Calculated properties

formula  method  result
film of Mo (110) on zircon-structured YPO₄ (100)  r²SCAN+rVV10  equilibrium interface separation deq 2.06 Å
Ru(0001) on VC(110) (rock salt structure)  r²SCAN+rVV10  work of separation (WoS) 5.33 J m-2; adhesion work (no more than twice the surface energy of the metal) 5.33 J m-2; equilibrium contact angle 49.9 degrees; equilibrium interface separation deq 1.48 Å